Simulation summary

Crystal  Symmetry  Case  measured  Method  Calculated bandgap energy [eV]
Rb2AsOF5  I4mm  -  -  MS-PBEl  3.67
beta-PbO2  -  +1.5% uniaxial strain along [100]  unstrained PbO2 (β, P42/mnm): optical gap 1.7 eV  DFT-PBEsol  0.00